DFT results

chlorine-terminated Ge(110) surface, neutral Sn atom on Ge's site, 1.36 nm² supercell | HSE06-D3(BJ)//r²SCAN+rVV10 (remark: r2SCAN+rVV10 missed its lab check; includes the strain of a crowded layer) | surface segregation energy from the 6th atomic layer, negative if favorable -0.04 eV | E_seg(6→2), negative = favourable -0.02 eV | segregation energy from the sixth atomic layer to the third atomic layer, negative if favourable -0.03 eV | energy change on moving the atom from the sixth to the fourth layer -0.03 eV